Ni2PAsSe6 (Cm), biaxial ε∥ = -2.4%, (001) plane by rev-vdW-DF2 → maximum first-shell bond length around phosphorus 2.487 Å, strain along the (001) plane normal 1.709 %